Computed values

Calculations on Mn_Ge in germanium-I (neutral defect with 3 unpaired electrons) with DFT (PBEsol) (remark: from a small supercell, whose images affect the defect strongly; the host's gap nearly or wholly closes in this functional) yield an on-site force constant of Mn (softest direction) of 9.2 eV/Å², an on-site force constant of Mn (intermediate direction) of 9.2 eV/Å² and an on-site force constant of Mn (stiffest direction) of 10.2 eV/Å².
Calculations on the first intermediate in the aqueous cleavage of the Si-O bond of Si(OH)3-OHf(OH)3 (a cluster model of a silicate of Hf) by F⁻ (3 further explicit waters, etchant at 1 mol/L, associative path; at this point: adduct) with ωB97M-V/SMD//B3LYP-D4 yield a Si-O Wiberg bond order (bond to the leaving group) of 0.74, an intrinsic atomic orbital charge on the central Si of 1.88 e, an intrinsic atomic orbital charge on the leaving O of -0.98 e and a Si-F Wiberg bond order (new bond) of 0.42.